{"compound": "bare GaAs(110)", "system": "surface As atom (bonded to 3 Ga, and to Si of the adsorbate; 0.4 Å below the adsorbate-free surface's top heavy atom) beside reacted Si2Cl6 (split into Cl5Si2 (on As) and Cl (on Ga)), coverage 0.74 per nm²", "method": "HSE06 ΔSCF on r2SCAN+rVV10 geometries", "remark": "its lab check passed, but had no case like this; other products may be lower", "As 3d5/2 binding energy shift relative to the substrate peak [eV]": 0.53}